Task: estimate the r2SCAN meta-GGA result for Mg₃SbN (P6₃/mmc, hexagonal).
Answer: incompressibility 75 GPa

Task: estimate the r2SCAN meta-GGA result for CoPd₅Si₂ (Pmc2₁, orthorhombic).
Answer: enthalpy of formation -0.47 eV/atom

Q: What does r2SCAN meta-GGA give for Ta₂Ir₆C (Fm-3m, cubic)?
A: The atomic volume is 14.1 A^3/atom.

Task: estimate the r2SCAN+rVV10 result for Cs9TaAs8I6 (P4).
Answer: enthalpy of formation -1.09 eV/atom

Q: What does HSE06 hybrid DFT give for Ge (germanium) (P4₃2₁2, tetragonal)?
A: The calculated Eg^dir is 0.96 eV.

Task: estimate the r2SCAN+rVV10 result for Bi₃NbO₅ (Pc, monoclinic).
Answer: net spin moment 0.00 μB per atom

Q: What does derived from G₀W₀@HSE06 give for Rb₃SeS₂ (P-62m, hexagonal)?
A: The band gap increase from HSE06 to G0W0 is 1.59 eV.

Q: What does r2SCAN meta-GGA give for Ni₃Pd₁₃Te₂ (C2/m, monoclinic) (remark: the magnetic order is undecided)?
A: The site magnetic moment (max.) is 1.16 μB and the magnitude of the spin polarisation P at the Fermi energy is 14 %.

Task: estimate the r2SCAN meta-GGA result for Pt₂Au₂ZrO₅ (P2₁/m, monoclinic).
Answer: atomic volume 13.4 A^3/atom

Task: estimate the r2SCAN+rVV10 result for GaSnNO4 (P21).
Answer: atomic volume 12.4 A^3/atom

Task: estimate the r2SCAN meta-GGA result for a Zr₃O(100) slab (Cmmm, orthorhombic).
Answer: surface energy γ 1.86 J/m2

Task: estimate the r2SCAN meta-GGA result for Ba₃YWAs₅ (C2/c, monoclinic).
Answer: net spin moment 0.00 μB per atom

Q: What does r2SCAN+U+rVV10 give for MoOBr₂ (molybdenum oxydibromide) (P4₂/mcm, tetragonal)?
A: The calculated band gap is 1.60 eV.

Task: estimate the r2SCAN+rVV10 result for BaSb2F12 (P-1).
Answer: modulus of elasticity in shear 17 GPa and modulus of elasticity 43 GPa

Task: estimate the r2SCAN meta-GGA result for SnGe₂ (P-1, triclinic).
Answer: atomic volume 26.7 A^3/atom

Q: What does DFT-LDA give for Li5Mn3Fe2N5 (Pmn21)?
A: The enthalpy of formation is -0.65 eV/atom.

Q: What does r2SCAN meta-GGA give for TiV₃B₈ (P6/mmm, hexagonal)?
A: The modulus of elasticity in shear is 259 GPa and the modulus of elasticity is 598 GPa.

Task: estimate the r2SCAN meta-GGA result for thortveitite-type scandium disilicate.
Answer: net spin moment 0.00 μB per atom

Task: estimate the SCAN result for B₂₈C₃ (P1, triclinic).
Answer: ρ 2.53 g/cm^3

Task: estimate the r2SCAN meta-GGA result for LaPd₆Si₃ (Pmma, orthorhombic).
Answer: ρ 8.71 g/cm^3, E_hull (compound itself excluded from the hull) 122 meV atom⁻¹, cohesive energy per atom 4.95 eV/atom and electronic density of states at the Fermi level N(EF) 0.44 per eV per atom

Q: What does r2SCAN+U give for Cu₂Th₂O₇ (Fd-3m, cubic)?
A: The modulus of elasticity in shear is 70 GPa and the modulus of elasticity is 185 GPa.

Task: estimate the r2SCAN meta-GGA result for Co₂CuGe₃ (P2₁, monoclinic).
Answer: site magnetic moment (max.) 1.00 μB, saturation magnetization 0.00 T, magnitude of the spin polarisation P at the Fermi energy 27 % and energy by which FM order is favored over the best competing order -23 meV per magnetic atom

Q: What does r2SCAN meta-GGA give for Fe6NiRh4Ga (P2/m)?
A: The incompressibility is 198 GPa.

Task: estimate the HSE06 hybrid DFT result for K₂LiAlH₆ (Fm-3m, cubic).
Answer: calculated band gap 3.51 eV

Q: What does r2SCAN+rVV10 give for V₃Se₅ (C2/m, monoclinic)?
A: The atomic volume is 20.1 A^3/atom.

Task: estimate the r2SCAN meta-GGA result for a Ca₄RuO₆(10-11) slab (R-3c, rhombohedral).
Answer: surface energy γ 1.25 J/m2

Task: estimate the r2SCAN meta-GGA result for Ta₄Mn₇Si (P-3m1, trigonal).
Answer: atomic volume 13.5 A^3/atom

Task: estimate the r2SCAN meta-GGA result for Bi₂Fe₂O₇ (Ima2, orthorhombic).
Answer: net spin moment 0.00 μB per atom

Task: estimate the DFT (PBEsol) result for Ti4CoC4 (P4/nmm) (remark: the magnetic order is undecided).
Answer: site magnetic moment (max.) 1.41 μB, saturation magnetization 0.19 T, magnitude of the spin polarisation P at the Fermi energy 18 % and energy by which FM order is favored over the best competing order 1 meV per magnetic atom

Q: What does HSE06 hybrid DFT give for Pb2MnSi2O7Cl (P4bm)?
A: The net spin moment is 0.00 μB per atom.

Task: estimate the r2SCAN meta-GGA result for Na₃Os₂Sb₅ (P2₁/c, monoclinic).
Answer: ρ 6.73 g/cm^3, E_hull (compound itself excluded from the hull) 238 meV atom⁻¹, cohesive energy per atom 3.27 eV/atom and electronic density of states at the Fermi level N(EF) 0.33 per eV per atom

Task: estimate the r2SCAN meta-GGA result for ZrRuO₄ (P2₁2₁2, orthorhombic).
Answer: enthalpy of formation -2.33 eV/atom